amorphous Ga-Zn oxide (Ga:Zn = 2:1), metal with a share of the trapped electrons at interstitial H (charge -1; with two electrons trapped on metals) by LAK on r2SCAN geometries (remark: such values missed their lab check; a learned potential made the glass; some sites aren't minima in HSE06; most sites include a lasting rearrangement of the glass) → average magnitude of C_Q(⁷¹Ga) over 39 such Ga sites 27.8 MHz, ⁷¹Ga nuclear quadrupole coupling constant C_Q (smallest absolute value, 39 sites with Ga in that position) 12.9 MHz, greatest absolute value of e²qQ/h (C_Q) for ⁷¹Ga among 39 such sites occupied by gallium 51.9 MHz, 1σ scatter in the magnitude of C_Q(⁷¹Ga) over 39 sites occupied by Ga 8.8 MHz, mean absolute value of the quadrupole coupling C_Q of ⁷¹Ga at the 34 sites bonded to 3 O atoms 26.7 MHz, mean absolute value of the quadrupole coupling C_Q of ⁷¹Ga at the 3 sites bonded to 4 O atoms 26.7 MHz
low-density a-InGaZnO4 (ρ = 5.24 g/cm³), metal with a share of the trapped electrons at an O vacancy (charge 0) by r²SCAN (remark: such values missed their lab check; a learned potential made the glass; some sites aren't minima in HSE06; some sites include a lasting rearrangement of the glass) → average magnitude of C_Q(⁷¹Ga) over 26 such Ga sites 20.3 MHz, ⁷¹Ga nuclear quadrupole coupling constant C_Q (smallest absolute value, 26 sites with Ga in that position) 9.5 MHz, greatest absolute value of e²qQ/h (C_Q) for ⁷¹Ga among 26 such sites occupied by gallium 36.5 MHz, 1σ scatter in the magnitude of C_Q(⁷¹Ga) over 26 sites occupied by Ga 7.3 MHz
In-Ga-Zn oxide (amorphous, 2:1:3 metal atomic ratio), metal with a share of the trapped electrons at interstitial H (charge -1; with two electrons trapped on metals) by r²SCAN (remark: such values missed their lab check; a learned potential made the glass; some sites may ionize in a larger cell; most sites include a lasting rearrangement of the glass; most sites are probably less stable than at charge +1) → average magnitude of C_Q(⁷¹Ga) over 5 such Ga sites 22.6 MHz, ⁷¹Ga nuclear quadrupole coupling constant C_Q (smallest absolute value, 5 sites with Ga in that position) 14.4 MHz, greatest absolute value of e²qQ/h (C_Q) for ⁷¹Ga among 5 such sites occupied by gallium 31.7 MHz, 1σ scatter in the magnitude of C_Q(⁷¹Ga) over 5 sites occupied by Ga 7.8 MHz
In-Ga-Zn oxide (amorphous, 2:3:1 metal atomic ratio), nearest metal to an H on metal at an O vacancy holding one H (charge -1; with two electrons trapped on metals) by r²SCAN (remark: such values missed their lab check; a learned potential made the glass; most sites may ionize in a larger cell; some sites aren't minima in HSE06; some sites include a lasting rearrangement of the glass; most sites are probably less stable than at charge +1) → average magnitude of C_Q(⁷¹Ga) over 21 such Ga sites 21.7 MHz, ⁷¹Ga nuclear quadrupole coupling constant C_Q (smallest absolute value, 21 sites with Ga in that position) 7.8 MHz, greatest absolute value of e²qQ/h (C_Q) for ⁷¹Ga among 21 such sites occupied by gallium 37.6 MHz, 1σ scatter in the magnitude of C_Q(⁷¹Ga) over 21 sites occupied by Ga 8.5 MHz, mean absolute quadrupolar coupling constant C_Q (e²qQ/h) of ⁷¹Ga over the 11 sites with 3 O and 1 H neighbours 24.8 MHz, mean absolute quadrupolar coupling constant C_Q (e²qQ/h) of ⁷¹Ga over the 10 sites with 4 O and 1 H neighbours 18.2 MHz
amorphous In-Ga oxide (In:Ga = 2:1), metal with a share of the trapped electrons at an O vacancy (charge 0) by r²SCAN (remark: such values missed their lab check; a learned potential made the glass; some sites may ionize in a larger cell; some sites aren't minima in HSE06; some sites include a lasting rearrangement of the glass) → average magnitude of C_Q(⁷¹Ga) over 16 such Ga sites 16.4 MHz, ⁷¹Ga nuclear quadrupole coupling constant C_Q (smallest absolute value, 16 sites with Ga in that position) 9.1 MHz, greatest absolute value of e²qQ/h (C_Q) for ⁷¹Ga among 16 such sites occupied by gallium 29.7 MHz, 1σ scatter in the magnitude of C_Q(⁷¹Ga) over 16 sites occupied by Ga 5.6 MHz, mean absolute value of the quadrupole coupling C_Q of ⁷¹Ga at the 12 sites bonded to 3 O atoms 15.5 MHz, mean absolute value of the quadrupole coupling C_Q of ⁷¹Ga at the 4 sites bonded to 4 O atoms 19.2 MHz